Computed values

1. Cu2Te2S [C2/m], ε_biax = +3% in the (001) plane, all other strains zero: PBEsol lowest optical phonon at the zone centre (negative if imaginary) 39.85 cm⁻¹
2. LiBSe2 [I-42d]: SevenNet-0+D3(BJ) (machine-learned potential) volume 17 Å³ per atom
3. magnesium hydride (MgH2) [Pnma]: r2SCAN shear modulus (Hill average) 28.42 GPa, Young's modulus (Hill average) 74.37 GPa, Poisson's ratio (Hill average) 0.309, longitudinal speed of sound in a polycrystal 7.542 km/s, transverse speed of sound in a polycrystal 3.968 km/s
4. Ba3SiS5 [I4/mcm]: mBEEF energy of formation -2.0 eV per atom
5. GeSi3O8 [C2/m], using the SnSi3O8 cell parameters: HSE06+BSE refractive index at 589 nm with excitons 1.885
6. Li2PdSb [F-43m]: SCAN volume 16 Å³ per atom
7. Pb3Hg2Se5 [R3m]: HLE17 mean electron mass 0.22 electron masses
8. LiCd2InS4 [I-42m]: r2SCAN energy of formation -1.0 eV per atom